{"formula": "antifluorite lithium telluride", "case": "(001)-plane biaxial strain: -0.5%", "xc": "r2SCAN+D3(BJ)", "lowest optical phonon at the zone centre (negative if imaginary) [cm⁻¹]": 269.8, "mean electronic relative permittivity": 4.614, "long-wavelength refractive index (mean over directions)": 2.148, "birefringence (extraordinary less ordinary index)": 0.004}
{"formula": "KAgCu2Br4", "sg": "I222, No. 23", "xc": "DFT (PBEsol)", "lowest optical phonon at the zone centre (negative if imaginary) [cm⁻¹]": 28.63, "mean electronic relative permittivity": 4.253, "long-wavelength refractive index (mean over directions)": 2.062}